DFT results

Task: estimate the r2SCAN result for orthorhombic AlIr2MgLa2 in No. 72.
Answer: 450 nm reflectance 53 %, 550 nm reflectance 47 %, 633 nm reflectance 54 % and 650 nm reflectance 56 %

Task: estimate the r²SCAN+rVV10 result for monoclinic SnAgTe3 in No. 12.
Answer: 450 nm reflectance 41 %, 550 nm reflectance 42 %, 633 nm reflectance 47 % and 650 nm reflectance 47 %

Task: estimate the r2SCAN result for monoclinic Mn2Ca2N3 in No. 12.
Answer: 450 nm reflectance 34 %, 550 nm reflectance 36 %, 633 nm reflectance 40 % and 650 nm reflectance 40 %

Task: estimate the r2SCAN result for orthorhombic Sn2Ga2Ag7Mg in No. 65.
Answer: 450 nm reflectance 72 %, 550 nm reflectance 72 %, 633 nm reflectance 73 % and 650 nm reflectance 74 %

Task: estimate the r2SCAN result for tetragonal SnGaAuPdBa in No. 129.
Answer: 450 nm reflectance 47 %, 550 nm reflectance 59 %, 633 nm reflectance 66 % and 650 nm reflectance 66 %

Q: What does r2SCAN give for orthorhombic Rh3Te2 in No. 63?
A: The 450 nm reflectance is 55 %, the 550 nm reflectance is 51 %, the 633 nm reflectance is 54 % and the 650 nm reflectance is 55 %.

Q: What does r2SCAN give for rhombohedral Hf4ScS8 in No. 166?
A: The 450 nm reflectance is 29 %, the 550 nm reflectance is 15 %, the 633 nm reflectance is 11 % and the 650 nm reflectance is 12 %.

Task: estimate the r2SCAN result for ScRuAuZn in Pmmm.
Answer: 450 nm reflectance 51 %, 550 nm reflectance 55 %, 633 nm reflectance 60 % and 650 nm reflectance 61 %

Q: What does r2SCAN give for tetragonal ZnNiSc2C in No. 123?
A: The 450 nm reflectance is 47 %, the 550 nm reflectance is 49 %, the 633 nm reflectance is 44 % and the 650 nm reflectance is 43 %.

Task: estimate the r2SCAN result for Sc2ZrNiCu2In3 in Amm2.
Answer: 450 nm reflectance 50 %, 550 nm reflectance 54 %, 633 nm reflectance 57 % and 650 nm reflectance 57 %

Q: What does r2SCAN give for trigonal Zr10GeBi6 in No. 162?
A: The 450 nm reflectance is 45 %, the 550 nm reflectance is 48 %, the 633 nm reflectance is 51 % and the 650 nm reflectance is 52 %.

Task: estimate the r2SCAN result for hexagonal Ga3RhLa3Ge2 in No. 189.
Answer: 450 nm reflectance 52 %, 550 nm reflectance 53 %, 633 nm reflectance 53 % and 650 nm reflectance 52 %

Task: estimate the r2SCAN result for tetragonal Ga7PdLa2 in No. 99.
Answer: 450 nm reflectance 58 %, 550 nm reflectance 61 %, 633 nm reflectance 62 % and 650 nm reflectance 62 %

Q: What does r2SCAN give for tetragonal Al4CoCa2Ge2 in No. 139?
A: The 450 nm reflectance is 42 %, the 550 nm reflectance is 47 %, the 633 nm reflectance is 45 % and the 650 nm reflectance is 45 %.

Task: estimate the r2SCAN result for orthorhombic Pd3RhGe2 in No. 26.
Answer: 450 nm reflectance 50 %, 550 nm reflectance 52 %, 633 nm reflectance 55 % and 650 nm reflectance 55 %

Q: What does r2SCAN give for BaMg2Sn2 in P4/nmm?
A: The 450 nm reflectance is 56 %, the 550 nm reflectance is 49 %, the 633 nm reflectance is 42 % and the 650 nm reflectance is 41 %.

Q: What does r2SCAN give for tetragonal CrV2B2 in No. 127?
A: The 450 nm reflectance is 54 %, the 550 nm reflectance is 53 %, the 633 nm reflectance is 55 % and the 650 nm reflectance is 55 %.

Q: What does r2SCAN give for tetragonal Pd3NiSr2Ge4 in No. 115?
A: The 450 nm reflectance is 47 %, the 550 nm reflectance is 60 %, the 633 nm reflectance is 66 % and the 650 nm reflectance is 67 %.

Q: What does r2SCAN give for tetragonal SnNb3Ti4 in No. 123?
A: The 450 nm reflectance is 49 %, the 550 nm reflectance is 54 %, the 633 nm reflectance is 58 % and the 650 nm reflectance is 59 %.

Q: What does r2SCAN give for tetragonal Pt3LaGe in No. 99?
A: The 450 nm reflectance is 49 %, the 550 nm reflectance is 52 %, the 633 nm reflectance is 58 % and the 650 nm reflectance is 59 %.

Q: What does r2SCAN give for tetragonal In2Cu2Ni2ZrHf in No. 115?
A: The 450 nm reflectance is 42 %, the 550 nm reflectance is 40 %, the 633 nm reflectance is 46 % and the 650 nm reflectance is 48 %.

Q: What does r2SCAN give for La8PdCu2 in C2/m?
A: The 450 nm reflectance is 58 %, the 550 nm reflectance is 68 %, the 633 nm reflectance is 67 % and the 650 nm reflectance is 67 %.

Q: What does r2SCAN give for orthorhombic PdY2Ge3 in No. 25?
A: The 450 nm reflectance is 49 %, the 550 nm reflectance is 50 %, the 633 nm reflectance is 53 % and the 650 nm reflectance is 54 %.

Q: What does r2SCAN give for orthorhombic Au3Ag2Ge in No. 65?
A: The 450 nm reflectance is 63 %, the 550 nm reflectance is 70 %, the 633 nm reflectance is 76 % and the 650 nm reflectance is 76 %.

Q: What does r2SCAN give for tetragonal Ir2MgPa2 in No. 127?
A: The 450 nm reflectance is 50 %, the 550 nm reflectance is 56 %, the 633 nm reflectance is 55 % and the 650 nm reflectance is 56 %.

Q: What does r2SCAN give for tetragonal Co2SrP4 in No. 139?
A: The 450 nm reflectance is 46 %, the 550 nm reflectance is 42 %, the 633 nm reflectance is 42 % and the 650 nm reflectance is 41 %.

Task: estimate the r2SCAN result for monoclinic Pt3Rh3W2 in No. 6.
Answer: 450 nm reflectance 64 %, 550 nm reflectance 60 %, 633 nm reflectance 60 % and 650 nm reflectance 60 %

Task: estimate the r²SCAN+rVV10 result for In5Bi6 in Immm.
Answer: 450 nm reflectance 76 %, 550 nm reflectance 74 %, 633 nm reflectance 75 % and 650 nm reflectance 75 %

Q: What does r2SCAN give for RhZn2 in I41/amd?
A: The 450 nm reflectance is 46 %, the 550 nm reflectance is 46 %, the 633 nm reflectance is 54 % and the 650 nm reflectance is 56 %.

Task: estimate the r2SCAN result for cubic AlZnNiTi in No. 216.
Answer: 450 nm reflectance 49 %, 550 nm reflectance 42 %, 633 nm reflectance 45 % and 650 nm reflectance 46 %

Task: estimate the r2SCAN result for orthorhombic AuRhLaCa in No. 38.
Answer: 450 nm reflectance 51 %, 550 nm reflectance 54 %, 633 nm reflectance 56 % and 650 nm reflectance 56 %

Task: estimate the r2SCAN result for orthorhombic NiZrAs in No. 62.
Answer: 450 nm reflectance 47 %, 550 nm reflectance 48 %, 633 nm reflectance 49 % and 650 nm reflectance 50 %